compound, symmetry, system, theory, remark, surface energy per unit area [J/m2]
Lu2ZnGa2O7, P63mc, (10-10) surface, r2SCAN meta-GGA, may be polar, 1.57
WNiPd, Pmmn, "(011) surface, no spin", r2SCAN meta-GGA, -, 2.43
triclinic As2Cs24Sn7Te23, P1, (111)-oriented surface, r2SCAN meta-GGA, -, 0.18
Ta8CuAu3, Pmmm, (010) surface, r2SCAN meta-GGA, -, 2.27
CuNi40IrTe32, Pm, (001) surface, r2SCAN meta-GGA, -, 0.17
monoclinic Cu2Se3Zr, C2/m, (40-1)-oriented surface, r2SCAN meta-GGA, -, 0.29
cubic As4Cs3Ga6Ge7, F-43m, (311)-oriented surface, r²SCAN+rVV10, -, 0.61
orthorhombic Mn5Si16V3, Fmmm, (010)-oriented surface, r2SCAN meta-GGA, -, 1.67
cubic B6InNi20Sn2, Fm-3m, "(311)-oriented surface, without spin polarization", r2SCAN meta-GGA, -, 2.25
monoclinic As2Ca15Mg6S12Sb4, C2/m, (13-5)-oriented surface, r²SCAN+rVV10, -, 0.67
rhombohedral N3Ta4, R-3m, (10-11)-oriented surface, r2SCAN meta-GGA, -, 2.69
orthorhombic Rh2YZr, Amm2, (211)-oriented surface, r2SCAN meta-GGA, -, 1.46
cubic F6H3Ir, Im-3, "(100)-oriented surface, alternative termination", r²SCAN+rVV10, perhaps lowered by a distortion, 0.73
cubic GeNiTe, P213, "(100)-oriented surface, without spin polarization", r2SCAN meta-GGA, -, 0.54
orthorhombic Co6FeMn5, Cmmm, (130)-oriented surface, r2SCAN meta-GGA, -, 2.30
KSiF5, R3m, (01-18) surface, r2SCAN meta-GGA, -, 0.11